compound, space group, system, method, remark, result
YFeF₆ (yttrium iron fluoride), "Fm-3m, cubic", "(001)-oriented surface, 8.2 Å thick film", HSE06, -, theoretical band gap 4.94 eV
Ir₅Rh₃ intermetallic, "P4/mmm, tetragonal", "Ag substituting for Rh (site 2 of 2), 8.33% Ag substitution", revTPSS, -, density of states within about 0.4 eV of the Fermi level 1.117 states/eV per atom
Ca₅Ag intermetallic, "C2/m, monoclinic", -, PET-MAD-S 1.6 (machine-learned potential), without LO-TO splitting, top optical phonon 174 cm-1
MgLaPd₂Ge₂ (magnesium lanthanum palladium germanide), "P-3m1, trigonal", "(10-10)-oriented surface, 7.5 Å thick film", HSE06, -, work function 4.54 eV